First-principles data

With HSE06 on r2SCAN geometries, we obtain for an O atom (bonded to 2 In and 1 Zn at 1.92 to 2.08 Å) in amorphous InGaZnO4 of low density (5.53 g/cm³) (defect-free, quenched sample 4) (remark: such values missed their lab check; a learned potential made the glass) a quadrupole coupling C_Q of ¹⁷O of -4.89 MHz.